Simulation summary

With PBEsol on rescaled r2SCAN geometries, we obtain for a suspended (100)-oriented film, 1.24 nm in thickness, of CoSi2 (Fm-3m, #225) (9 atomic layers, both faces Si-terminated, with 7.1 Cl atoms/nm² adsorbed in an ordered layer on the top face, 300 K, current along [011]) (remark: not checked against measurements) a ballistic conductance per width of 12.7 G₀/nm, a ballistic conductance per cross-sectional area of 0.794 ×10¹⁵ S/m², a ratio to the bulk's ballistic conductance per area of 0.988, a ratio to the bulk's conductivity (at the same constant relaxation time) of 0.784 and a ratio to the clean film's ballistic conductance (along the same crystal direction) of 0.921.
With r²SCAN, we obtain for a suspended (111)-oriented film, 1.11 nm in thickness, of Ir (Fm-3m, #225) (5 atomic layers, 300 K, current along [10-1]) (remark: not checked against measurements; its moments are unsure) a ballistic conductance per width of 26.0 G₀/nm, a ballistic conductance per cross-sectional area of 1.81 ×10¹⁵ S/m², a ratio to the bulk's ballistic conductance per area of 0.904 and a ratio to the bulk's conductivity (at the same constant relaxation time) of 0.756.